| compound | system | theory | remark | quadrupole coupling C_Q of ¹⁷O [MHz] |
|---|---|---|---|---|
| amorphous InGaZnO4 (cooled at 3 K/ps) | O atom (bonded to 3 In and 1 Zn at 1.95 to 2.45 Å), defect-free, quenched sample 2 | HSE06 on r²SCAN geometries | such values missed their lab check; a learned potential made the glass | -2.75 |